DFT results

1. cubic rhodium (No. 225), P interstitial: GGA-PBEsol (remark: not checked against measurements) formation energy above that of the most favorable P site 1.37 eV
2. orthorhombic titanium monosilicide (No. 62), P-for-Si substitution: r²SCAN (remark: not checked against measurements) defect formation energy relative to the lowest-energy P site at the Ti-rich limit where a native defect becomes spontaneous 0.00 eV, defect formation energy relative to the lowest-energy P site at the Si-rich limit where a native defect becomes spontaneous 0.03 eV, formation energy relative to the most stable P site, at the midpoint of the chemical potential range 0.00 eV
3. cubic tungsten (No. 229), P interstitial: r²SCAN (remark: not checked against measurements; may not be converged with the cell's size) formation energy above that of the most favorable P site 4.28 eV
4. Ta (Im-3m), interstitial P: GGA-PBEsol (remark: not checked against measurements) formation energy above that of the most favorable P site 0.88 eV
5. cubic molybdenum (No. 229), P interstitial: GGA-PBEsol (remark: not checked against measurements; may not be converged with the cell's size) formation energy above that of the most favorable P site 3.99 eV
6. cubic copper (No. 225), P interstitial: r²SCAN (remark: not checked against measurements; a host atom left its site as it relaxed; may not be converged with the cell's size) formation energy above that of the most favorable P site 2.27 eV
7. hexagonal vanadium disilicide (No. 180), P substituting for V in an off-center position: r²SCAN (remark: not checked against measurements) defect formation energy relative to the lowest-energy P site at the V-rich limit where a native defect becomes spontaneous 5.81 eV, defect formation energy relative to the lowest-energy P site at the Si-rich limit where a native defect becomes spontaneous 0.54 eV, formation energy relative to the most stable P site, at the midpoint of the chemical potential range 3.17 eV
8. TaSi2 (P6222), interstitial P: GGA-PBEsol (remark: not checked against measurements) defect formation energy relative to the lowest-energy P site at the Ta-rich limit where a native defect becomes spontaneous 5.21 eV, defect formation energy relative to the lowest-energy P site at the Si-rich limit where a native defect becomes spontaneous 3.16 eV, formation energy relative to the most stable P site, at the midpoint of the chemical potential range 4.18 eV
9. Nb (Im-3m), interstitial P: RPBE (remark: not checked against measurements) formation energy above that of the most favorable P site 0.72 eV
10. orthorhombic titanium disilicide (No. 70), P interstitial, a < b < c: RPBE (remark: not checked against measurements; a host atom left its site as it relaxed) defect formation energy relative to the lowest-energy P site at the Ti-rich limit where a native defect becomes spontaneous 3.27 eV, defect formation energy relative to the lowest-energy P site at the Si-rich limit where a native defect becomes spontaneous 1.59 eV, formation energy relative to the most stable P site, at the midpoint of the chemical potential range 2.43 eV
11. Mo3Si (Pm-3n), P on Mo's site: RPBE (remark: not checked against measurements) defect formation energy relative to the lowest-energy P site at the Mo-rich limit where a native defect becomes spontaneous 2.84 eV, defect formation energy relative to the lowest-energy P site at the Si-rich limit where a native defect becomes spontaneous 0.00 eV, formation energy relative to the most stable P site, at the midpoint of the chemical potential range 1.11 eV
12. orthorhombic platinum silicide (No. 62), P interstitial: r²SCAN (remark: not checked against measurements; the crystal distorts easily, so it may depend on the cell) defect formation energy relative to the lowest-energy P site at the Pt-rich limit where a native defect becomes spontaneous 3.12 eV, defect formation energy relative to the lowest-energy P site at the Si-rich limit where a native defect becomes spontaneous 2.56 eV, formation energy relative to the most stable P site, at the midpoint of the chemical potential range 2.84 eV
13. cubic cobalt monosilicide (No. 198), P-for-Si substitution: GGA-PBEsol (remark: not checked against measurements) defect formation energy relative to the lowest-energy P site at the Co-rich limit where a native defect becomes spontaneous 0.00 eV, defect formation energy relative to the lowest-energy P site at the Si-rich limit where a native defect becomes spontaneous 0.00 eV, formation energy relative to the most stable P site, at the midpoint of the chemical potential range 0.00 eV
14. NiAl (Pm-3m), P on Ni's site: GGA-PBEsol (remark: not checked against measurements) defect formation energy relative to the lowest-energy P site at the Ni-rich limit where a native defect becomes spontaneous 2.27 eV, defect formation energy relative to the lowest-energy P site at the Al-rich limit where a native defect becomes spontaneous 0.28 eV, formation energy relative to the most stable P site, at the midpoint of the chemical potential range 1.27 eV
15. NbSi2 (P6222), off-center P on Nb's site: RPBE (remark: not checked against measurements) defect formation energy relative to the lowest-energy P site at the Nb-rich limit where a native defect becomes spontaneous 6.27 eV, defect formation energy relative to the lowest-energy P site at the Si-rich limit where a native defect becomes spontaneous 0.00 eV, formation energy relative to the most stable P site, at the midpoint of the chemical potential range 3.12 eV
16. CuAl2 (I4/mcm), P on Al's site: GGA-PBEsol (remark: not checked against measurements) defect formation energy relative to the lowest-energy P site at the Cu-rich limit where a native defect becomes spontaneous 0.00 eV, defect formation energy relative to the lowest-energy P site at the Al-rich limit where a native defect becomes spontaneous 0.38 eV, formation energy relative to the most stable P site, at the midpoint of the chemical potential range 0.00 eV